Simulation summary

- the aqueous cleavage of the Ge-Ge bond of GeH(OH)2-GeH3 (a cluster model of germanium) by water (helped by H3PO4), 3 further explicit waters, etchant at 1 mol/L, direct path with no adduct: ωB97M-V/SMD//B3LYP-D4 (remark: this method missed its lab check; ωB97M-V's barriers for Ge and SiGe are far above those from measured etch rates) gas-phase electronic energy component of the Gibbs free energy of activation at 25 °C 90.2 kJ mol⁻¹, implicit-solvent correction to the activation free energy at 25 °C 6.6 kJ mol⁻¹, ΔZPE‡ at 25 °C -0.2 kJ mol⁻¹, thermal enthalpy component of the free energy barrier at 25 °C -2.1 kJ mol⁻¹, entropy term (-TΔS) of the free energy barrier at 25 °C 57.9 kJ mol⁻¹
- CuAu-I ordered In0.5Ga0.5As (P-4m2), (Zn_{Ga}–Sn_{In}) defect complex, In and Ga in alternate (001) planes (the real alloy is mostly random), charge 0, atom: Sn with 4 As at 2.60 to 2.63 Å, part of the defect: r2SCAN ΔSCF (remark: such values missed their lab check, which had only other elements; one k-point can split like atoms by about 0.3 eV) Sn 3d core-level binding energy shift relative to substitutional Sn on the In site in charge state +1 -0.25 eV, initial-state contribution to the Sn 3d core-level shift relative to substitutional Sn on the In site in charge state +1 -0.25 eV, core-hole screening contribution to the Sn 3d binding-energy shift with respect to substitutional Sn_In with charge +1 0.00 eV
- Cu diffusion along the Al(111)/N-terminated TiN(111) coincidence interface, 13:12 lattice match, 16.1° rotation, strains of -1.7% and -1.7% in TiN: DFT (r2SCAN) (remark: this method missed its lab check; an idealized interface; the clean interface may be only metastable) E_m of the Cu–vacancy complex on Al sites, ∥ [-101] 0.78 eV, E_m of the Cu–vacancy complex on Al sites, ∥ [1-21] 0.78 eV, E_m(Cu_i) along [-101], interstitial or interstitialcy 1.02 eV, E_m(Cu_i) along [1-21], interstitial or interstitialcy 1.02 eV
- solid Os(C5Me5)(C11H11) (C11H11 has SMILES Cc1ccc(C)[c-]2cccc12), molecular crystal, space group P21/c, 4 formula units per primitive cell, hypothetical packing copied from the Ru analogue: rev-vdW-DF2 (remark: this method missed its lab check on differences between like compounds; this functional's sublimation energies depend on the pseudopotentials) sublimation energy excluding zero-point and thermal contributions 122.3 kJ mol⁻¹, enthalpy of sublimation at 298 K, estimated as the static sublimation energy minus 2RT 117.3 kJ mol⁻¹, cohesive energy of the crystal relative to unrelaxed molecules 126.1 kJ mol⁻¹, ΔE_relax (isolated molecule, crystal geometry → optimized geometry) -3.8 kJ mol⁻¹